When an In atom (bonded to 5 O at 2.02 to 2.23 Å) in amorphous InGaZnO4 cooled from the melt at 270 K/ps (defect-free, quenched sample 4) is calculated with r²SCAN with semicore states (remark: such values missed their lab check, which had only other elements; a learned potential made the glass; the sign means little, as η is near 1), the ¹¹⁵In quadrupolar coupling constant C_Q is 212 MHz.